Computed values

r2SCAN gives glassy Co–Zr–B (73 at.% Co, 5 at.% Zr and 22 at.% B) (remark: a learned potential made the glass; the density missed its lab check) a mean coordination by solid-angle shells of 11.975 and a mean bond length by solid-angle shells of 2.427 Å. r²SCAN + SOC predicts that p-type transport in K₅Te₃ (#87) (remark: The undoped crystal's own electrons and holes change the coefficient by 10 μV/K or more up to 10¹⁹ per cm³ at 300 K, up to 10²¹ at 600 K and up to 10²¹ at 900 K, and the second set's often at heavier doping and lower temperature too. Those values, of which some even have their sign reversed, hang on the gap, and on giving electrons and holes the same relaxation time. r2SCAN usually makes a gap too narrow. HSE06 gives these bands a gap of 0.74 eV; The holes are so heavy that they may hop rather than move in bands, which the calculation assumes) has a (S²σ/τ)_max at T = 600 K of 4.6 ×10¹⁰ W/(m K² s). r2SCAN predicts that amorphous Fe65B23Co12 (remark: a learned potential made the glass) has a modulus of elasticity in tension of 161.922 GPa. r²SCAN with HSE06 band edges gives S on N's site in Ba3NF3 (P21/m) (in equilibrium with the phases into which the crystal would decompose) (remark: further charges may be stable) a formation energy (EF = Eg/2) of 0.34 eV. r2SCAN gives glassy Co–B (71 at.% Co and 29 at.% B) (remark: a learned potential made the glass) a modulus of elasticity in tension of 181.179 GPa. r²SCAN + SOC gives Ba₂BiFeO₆ (#225) an orbital contribution to the Fe magnetic moment with spins oriented along the c axis of 0.017 Bohr magnetons. DD-RSH-CAM gives W on Ta's site in LaTa3O9 (C2/m) (site 4i at 0.25 0 0.73) (remark: further charges may be stable) a (0/-1) charge transition level below the CBM of 0.49 eV. r²SCAN+U gives FeGeIrO₆ (#163) a principal component of the electric field gradient at the iridium site of 7.14 ×10²¹ V/m², a (Vxx − Vyy)/Vzz at the Ir site of 0.00, an Ir quadrupolar coupling constant CQ (absolute value) of 141 MHz and a highest Ir NQR frequency of 70.4 MHz. r²SCAN+rVV10 predicts that a Bi(011̄2)/SiO₂(101) (I4̄2d) junction has a minimum interfacial distance of 3.50 angstrom and an interface dipole potential of 0.06 eV. r²SCAN + SOC predicts that Fe3Zn (Cmmm) has a magnetocrystalline anisotropy K of 0.33 MJ/m³ and a MAE of 0.034 meV per magnetic atom. r²SCAN+rVV10 shifted to the HSE06 gap predicts that AgPuH₂Cl₈ (#2) has an optical absorption coefficient for vertical transitions at a wavelength of 589 nm of 2.6 per μm. r2SCAN gives Zr4IrPd (Cmmm) a principal component of the electric field gradient at the iridium site of -15.2 ×10²¹ V/m², a (Vxx − Vyy)/Vzz at the Ir site of 0.05, an Ir quadrupolar coupling constant CQ (absolute value) of 299 MHz and a highest Ir NQR frequency of 150 MHz. r2SCAN predicts that LaTaN₃ (#12) has a total DOS at the Fermi energy calculated with SOC of 0.22 per eV per atom and a binding energy per atom relative to free atoms (SOC included) of 6.45 eV atom⁻¹. r²SCAN+rVV10 predicts that KAg2IrBr8 (P-1) has a principal component of the electric field gradient at the iridium site of -12.0 ×10²¹ V/m², a (Vxx − Vyy)/Vzz at the Ir site of 0.38, an Ir quadrupolar coupling constant CQ (absolute value) of 237 MHz and a highest Ir NQR frequency of 121 MHz. r2SCAN gives MgNi4Cu (F-43m) a T_Curie of 150 K and a magnon bandwidth of 569 meV. r²SCAN+rVV10 with HSE06 band edges predicts that the BiSe₂(100)/BaWO₄(001) interface has a VBO (film relative to the substrate) of 3.35 eV and a CBO (film relative to the substrate) of -2.17 eV.